First-principles data

| Formula | Theory | Total-energy difference E − E_P6222 [meV per atom] |
|---|---|---|
| α-quartz silica | rigid-ion Morse (force field) | -11.91 |